Formula & Symmetry & Case & Functional & Interatomic separation r(In-Sb) for the 4 Sb atoms closest to In [angstrom] & Stretching force constant between indium and each of its 4 nearest antimony atoms [eV/Å²] \\
\hline
zinc-blende GaSb & F$\bar{4}$3m & point defect In$_\text{Ga}$, neutral charge state & DFT-HSE06 & 2.77 & 5.8 \\